Computed values

Task: estimate the transition-state theory on rev-vdW-DF2//r2SCAN+rVV10 result for the reaction [C2H3O2]* + MoO2Cl2 → Cl* + [C2H3O2]MoO2Cl at a full inhibitor layer of acetic acid (bound by AcOH + OH* → C2H3O2* + H2O; 0.7 per nm²) on methylated amorphous SiO2 with 2.8 Si-CH3/nm² and 1.4 OH/nm² (model of SiOCH) (cell footprint 1.45 nm², gas pressure set to 10 Pa) (remark: not checked against measurements; an unconfirmed saddle; one patch of a glass that a learned potential made; the slab may have a lower form; with estimated vibrations).
Answer: lg(k/s⁻¹) for the reaction starting from the adsorbed state, 400 °C 3.3